DFT results

Compound  Symmetry  System  Functional  Remark  Result
Os5Sc2B4  Pbam, #55  r2SCAN structure, axes c < a < b  r²SCAN  -  Fermi velocity averaged over the Fermi surface 2.86 ×10⁵ m/s
polar Pca2₁ Hf0.5Zr0.5O2 containing La on 6.25% of cation sites together with compensating O-site vacancies on 1.56% of O sites  -  (111) film at -1% biaxial strain, one quasi-random Hf15Zr15La2O63 cell, uniform polarization reversal through the tetragonal structure  LDA  not checked against measurements; the tetragonal structure is distorted  ferroelectric switching barrier 58.0 meV per formula unit; reaction energy of polarization switching, E_final − E_initial, without dopant rearrangement 44.5 meV per formula unit; Ps = ΔP/2 along the c axis 50.2 μC/cm²
AlSb  F-43m  interstitial H, charge -1, no free-carrier scattering, 1e20 defects/cm³  r2SCAN + T-matrix and Boltzmann transport  this method missed its lab check on dopants that give free carriers; the defect's scattering is probably a little low  mean phonon scattering rate at 0.5 THz due solely to defect-induced IFC changes 0.046 ns⁻¹; mean phonon scattering rate at 1 THz due solely to defect-induced IFC changes 0.91 ns⁻¹; mean phonon scattering rate at 1.5 THz due solely to defect-induced IFC changes 18 ns⁻¹; mean phonon scattering rate at 2 THz due solely to defect-induced IFC changes 51 ns⁻¹; mean phonon scattering rate at 3 THz due solely to defect-induced IFC changes 55 ns⁻¹
amorphous 1:3:6 indium-gallium-zinc oxide  -  Ga atom (with a share of the trapped electrons; neighbours O at 1.82, 1.90 and 1.92 Å; nearest metal Ga at 2.36 Å; 2.64 Å from the defect) at an O vacancy (charge 0; the missing O was bonded to 1 Ga and 3 Zn; nearest metals Zn at 2.1 Å, Zn at 2.1 Å, Zn at 2.5 Å, Ga at 2.6 Å and Ga at 3.1 Å)  r²SCAN  not checked against measurements; a learned potential made the glass; with the core hole its sign may differ  initial-state Ga 1s binding energy relative to the average for gallium in the defect-free film -0.10 eV; Ga 1s binding energy shift in the initial-state approximation, relative to the same atom without the defect -0.14 eV
SiI3N(CH3)2/MoSi2(10-11) (hexagonal phase, Si termination)  -  -  optB88-vdW//rev-vdW-DF2  the same calculation in rev-vdW-DF2 missed its lab check  adsorbate binding energy (negative = attractive) -1.01 eV; E_form relative to CH4, NH3, SiH4, HI and H2 gases -1.77 eV
gaseous Ir(PF3)3  -  name: tris(trifluorophosphine)iridium  ωB97X-D3(BJ)  -  ZPE 0.880 eV
reaction Mo((CH3)3CNH)(NH)* → Mo((CH3)3CNH2)N* on Mo/N-terminated β-Mo2N(001)  -  -  r2SCAN+rVV10//rev-vdW-DF2  the same calculation in rev-vdW-DF2 missed its lab check  activation energy (Ea) relative to the adsorbed reactant state 2.51 eV
defect complex V_O + 2 H near the heterointerface of an amorphous Al2O3 film on amorphous InGaZnO4  -  2.4 Å into the amorphous InGaZnO4 from interface 1  r²SCAN  one site in one model; a nearby site is lower; a lower state of another sort isn't counted; a lower structure may be missing; the passivant doesn't stay bonded at the defect; includes a wider rearrangement of the stack; not checked against measurements  binding energy relative to 2 separated H interstitials 4.7 Å deep in amorphous InGaZnO4 (positive for binding), with the Fermi level at the a-InGaZnO4 VBM -1.10 eV; H binding energy, positive when bound, referenced to 2 separate H_i 4.7 Å into a-InGaZnO4, EF at mid-gap of a-InGaZnO4 -1.10 eV
one Zn atom incorporated in the a-SiC:H network with 42% H  -  mean over cells' lowest sites  r2SCAN+rVV10 on r2SCAN geometries  not checked against measurements; the glass is a bond-switching model; charge or spin leaves the guest in some cells; a charge between them is left out, as it didn't stay on the guest  charge-state transition level (0/2+) referenced to the VBM 0.09 eV
a-SiBCN containing 8 at.% H (Si28B24N54C8H10 cell)  -  reaction Si-N + HF → Si-F + H-N of one molecule with one Si-N bond, at one 1.74 Å bond picked as typical, with the attacked Si bonded to 4 N, and the leaving N to 1 B and 2 Si at angles of 116° and 121° to the bond, in the product  r2SCAN+rVV10  the glass is a bond-switching model; other bonds change too; the attacked bond doesn't fully break  distance of the departing nitrogen atom from the attacked silicon atom 1.93 Å; internuclear distance r between the attacked silicon and the fluorine of the attacking molecule 1.68 Å; distance d(F–H) between the molecule's F and the H being transferred 3.37 Å; distance d(N–H) between the leaving and transferred atoms 1.07 Å
4H-SiC  -  pair made of hydrogen at an interstitial site and oxygen at an interstitial site, 4H polytype, charge 0, spin 1/2, about C1 symmetry, nucleus: Si with 4 C at 1.87 to 1.90 Å, 2.75 Å from the atom with the most spin  HSE06  this charge is never the stable one; the isotropic part lacks core polarization  ²⁹Si HFC Axx (principal value of smallest magnitude) -2.17 MHz; intermediate-magnitude principal value of the ²⁹Si hyperfine tensor 4.83 MHz; largest-magnitude principal component of A(²⁹Si) 5.01 MHz
amorphous oxide of Ga and Zn in the atomic ratio 1:1  -  Ga atom (bonded to 4 O; 2.52 Å from the defect) at interstitial H (charge -1; as a hydroxyl; nearest metals Zn at 2.3 Å, Ga at 2.3 Å, Ga at 2.5 Å, Ga at 3.2 Å and Zn at 3.3 Å)  r²SCAN  such values missed their lab check; a learned potential made the glass; it may ionize in a larger cell; metals trap two of the electrons, and in HSE06 such forms are almost never as stable as charge +1; includes a lasting rearrangement of the glass  ⁷¹Ga NMR quadrupolar coupling parameter C_Q 29.2 MHz; η (EFG) 0.46
Ir6 cluster adsorbed on monolayer WSe2  -  lowest heaped or upright form  r2SCAN+rVV10  -  min. d(Ir–Ir), intracluster 2.35 Å; closest contact with a surface Se atom 2.34 Å; cluster net charge from Bader analysis -0.04 e; net spin magnetisation of the cluster by Hirshfeld partitioning 3.8 μ_B; E_adh (vs. isolated cluster at its as-adsorbed geometry, positive if bound) 4.25 eV
YNiGa  Pnma  r2SCAN structure, axes b < a < c  PBEsol  -  specific Sharvin conductance, (001) plane 0.375 ×10¹⁵ S/m²; specific Sharvin conductance, (100) plane 0.478 ×10¹⁵ S/m²; specific Sharvin conductance, (010) plane 0.534 ×10¹⁵ S/m²; specific Sharvin conductance, (110) plane 0.535 ×10¹⁵ S/m²; specific Sharvin conductance, (101) plane 0.446 ×10¹⁵ S/m²; specific Sharvin conductance, (011) plane 0.502 ×10¹⁵ S/m²
bare W(110)  -  tetrakis(tert-butoxo)hafnium adsorbed on a full inhibitor layer of butanethiol (bound by BuSH → C4H9* + S* + ½ H2; 2.7 per nm²), 1.48 nm² cell  optB88-vdW//r2SCAN+rVV10  not checked against measurements; the inhibitors move aside, over an unknown barrier  adsorption energy of the intact molecule, negative when bound -1.29 eV
substitutional B on the Ta site 0.9 Å below the N-terminated ε-TaN(10-11) surface  -  B relaxes off the site  r2SCAN+rVV10 on rescaled rev-vdW-DF2 geometries  the same calculation in rev-vdW-DF2 missed its lab check on pure metals  substitutional impurity formation energy (μ_B set by gaseous BH3 minus 3/2 H2, μ_Ta by bulk solid Ta) 1.21 eV; segregation energy ΔE_seg referenced to a like site 3.3 Å beneath the surface (negative values favour this site) -1.76 eV
gas-phase CH⁺ formation via e⁻ + HCNH → NH + CH⁺ + 2e⁻  -  parent molecule: iminomethyl radical  ωB97M-V//ωB97X-D3(BJ)  not checked against measurements  thermochemical onset at 0 K 17.65 eV
wurtzite AlN  P63mc, #186  iridium substituting for aluminum, charge +2, no free-carrier scattering, 1e20 defects/cm³, averaged over directions  HSE06 (partly with r2SCAN force constants) + T-matrix and Boltzmann transport  the same calculation in r2SCAN missed its lab check on dopants that give free carriers; the defect's scattering is probably a little low; from a small supercell, whose images affect the defect strongly  relative reduction in κph (300 K) 71 %; added lattice thermal resistivity Δ(1/κL) at room temperature 7.3 m K/kW
Ti in place of one Si atom 1.9 Å below the Si-terminated NbSi2(10-12) surface  -  -  rev-vdW-DF2  this method missed its lab check on pure metals  substitution energy E_sub (Ti on the Si site, elemental solid reference states) 0.98 eV; segregation energy ΔE_seg referenced to a like site 4.1 Å beneath the surface (negative values favour this site) 0.01 eV
CH3CH2OH/Ni(111)  -  -  r2SCAN+rVV10//rev-vdW-DF2  the same calculation in rev-vdW-DF2 missed its lab check on binding energies  free energy of adsorption with harmonic vibrational contributions at 200 °C and 10 Pa 0.37 eV; free energy of adsorption with harmonic vibrational contributions at 300 °C and 10 Pa 0.61 eV; free energy of adsorption with harmonic vibrational contributions at 400 °C and 10 Pa 0.84 eV
amorphous 1:3:2 indium-gallium-zinc oxide  -  Zn atom (bonded to 5 O; to 6 O without the defect; 2.10 Å from the defect) at an O vacancy holding two H (charge +2; as one H on metal and a hydroxyl; the missing O was bonded to 1 Ga and 3 Zn; nearest metals Ga at 1.7 Å, Zn at 2.1 Å, Zn at 2.2 Å, Zn at 2.7 Å and Ga at 3.0 Å)  r²SCAN  such values missed their lab check; a learned potential made the glass; includes a lasting rearrangement of the glass  ⁶⁷Zn NMR quadrupolar coupling parameter C_Q 18.0 MHz; η (EFG) 0.71
metathesis reaction NbBr5 + Al(CH3)2Cl → NbBr4Cl + Al(CH3)2Br in the gas phase  -  -  collision-limit rate theory on r2SCAN-D4//ωB97X-D3(BJ)  not checked against measurements; no saddle was found, and the real rate may be far lower  log10 of the upper-bound bimolecular rate constant in cm³/(molecule·s) at 100 °C (high-pressure limit) -9.8; log10 of the upper-bound bimolecular rate constant in cm³/(molecule·s) at 200 °C (high-pressure limit) -9.7; log10 of the upper-bound bimolecular rate constant in cm³/(molecule·s) at 300 °C (high-pressure limit) -9.7; log10 of the upper-bound bimolecular rate constant in cm³/(molecule·s) at 400 °C (high-pressure limit) -9.7
α-quartz SiO2  -  iron substituting for silicon, charge +1, spin 3/2, about C2 symmetry, nucleus: O with 1 Fe at 1.69 Å and 1 Si at 1.69 Å, 1.69 Å from the atom with the most spin, mean of 2 alike  DD-PBE0 on HSE06 geometries  -  ¹⁷O Fermi contact term -19.2 MHz; b(¹⁷O) in A∥ = a + 2b 18.5 MHz; ¹⁷O NQCC -10.2 MHz; net unpaired spin inside the atomic Voronoi polyhedron -0.181 electrons
ferroelectric orthorhombic HfO2  -  carbon substituting for oxygen, charge -1, spin 1/2, on the O site with 4 Hf at a mean 2.18 Å, about C1 symmetry, nucleus: Hf with 6 O at 2.04 to 2.28 Å and 1 C at 2.19 Å, 2.19 Å from the atom with the most spin  HSE06  the electron may be partly the host's own; the isotropic part lacks core polarization  isotropic hyperfine coupling constant of ¹⁷⁷Hf 61.3 MHz; b(¹⁷⁷Hf) in A∥ = a + 2b 7.43 MHz